DFT results

| crystal | symmetry | case | functional | calculated electronic band gap [eV] | experiment |
|---|---|---|---|---|---|
| S3MoO12 | R-3 | - | PBE | 1.16 | - |
| NbTiSr2O6 | I4/m | - | vdW-DF2 | 0.00 | - |
| Co4ScSi | P-6m2 | - | PBE | 0.00 | - |
| tetragonal PbTiO3 | P4mm | - | GW (G0W0@PBE) | 3.60 | - |
| CaBa2As2 | Cmc2_1 | +1.2% biaxial strain in the (001) plane | PBE+D3 | 1.07 | - |
| Al3La3N2O6 | Cm | - | revPBE | 2.61 | - |
| Ge2As2Te5 | P-3m1 | - | LDA | 0.18 | - |
| SnSb | P63/mmc | - | LDA | 0.00 | SnSb (phase not stated): band gap = 0 eV (a metal, no gap) |